Q: What does DD-r2SCAN give for the complex formed by Si incorporated on the Hf sublattice and W incorporated on the Hf sublattice in baddeleyite-type HfO₂ (lowest-energy structure taken separately for each charge) (remark: not checked against measurements)?
A: The Ω_rel for q = +2 with EF at the valence-band maximum is -7.9 Å^3, the defect relaxation volume in charge state +2 at EF = E_CBM is -5.4 Å^3, the sensitivity of the defect formation energy to biaxial tensile strain in the (001) plane, charge state +2, electron chemical potential at the VBM is 210 meV/% and the dE^f/dε under [100] uniaxial tension, charge state +2, EF = EV is 89 meV/%.